{"formula": "ZnInGaO4", "sg": "R3m", "case": "Sn on In's site, ordered model, charge +1, no free-carrier scattering, 1e20 defects/cm³", "xc": "HSE06 (partly with r2SCAN force constants) + T-matrix and Boltzmann transport", "remark": "the same calculation in r2SCAN missed its lab check on dopants that give free carriers; the real, disordered material conducts heat much less well", "mean phonon-defect scattering rate from the mass change alone (0.5 THz) [ns⁻¹]": 1.7e-05, "mean phonon-defect scattering rate from the mass change alone (1 THz) [ns⁻¹]": 0.00027, "mean phonon-defect scattering rate from the mass change alone (1.5 THz) [ns⁻¹]": 0.0016, "mean phonon-defect scattering rate from the mass change alone (2 THz) [ns⁻¹]": 0.0055, "mean phonon-defect scattering rate from the mass change alone (3 THz) [ns⁻¹]": 0.66, "mean phonon-defect scattering rate from the mass change alone (4 THz) [ns⁻¹]": 0.14}
{"formula": "amorphous SiO2 with 4.1 OH/nm²", "case": "reaction SiMe3(NHSiMe3) → hmds* + H* (by N-H scission, opening one of the surface's Si-O bonds; SiMe3(NHSiMe3) = hexamethyldisilazane), A = 1.45 nm² per cell", "xc": "ωB97M-V//r2SCAN+rVV10", "remark": "r2SCAN+rVV10 missed its lab check on barriers; one patch of a glass that a learned potential made; the adsorbed and transition states count from slightly different forms of the surface; the slab has a lower form", "activation barrier (from the adsorbed state) [eV]": 1.19}
{"formula": "bare Ru(0001)", "case": "reaction AlEt3 → AlEt2* + Et* (AlEt3 = triethylaluminium) at a full inhibitor layer of aniline (bound by aniline → C6H6N* + ½ H2; 1.9 per nm²), 1.57 nm² cell", "xc": "r2SCAN+rVV10", "remark": "not checked against measurements", "reaction energy (from the separated reactants to the adsorbed products) [eV]": -2.66}
{"formula": "substrate-free HfO2 film 8 cation layers thick, cut parallel to the (100) plane of the tetragonal P42/nmc crystal", "case": "reference cell for hkl: 3.6 × 3.6 × 5.2 Å, adsorbate loading per face: 3 NH3 per 37 Å²", "xc": "r2SCAN+rVV10", "remark": "not checked against measurements; some molecules are loosely bound and turn easily; sensitive to the arrangement of H", "magnitude of the difference between its faces' vacuum levels [eV]": 0.06}
{"formula": "Si(100)-(2×1) passivated with one F per dimer atom (two per dimer)", "case": "etch step (*Si)2(*SiF)Si• + PF5(g) → (*Si)2(*SiF)SiF + PF4(g) (the dangling bond taking F from PF5), surface area of 1.18 nm² per cell", "xc": "rev-vdW-DF2//r2SCAN+rVV10", "remark": "not checked against measurements; the path was followed in a higher electronic state", "adsorption energy before reaction (negative if bound) [eV]": -0.25}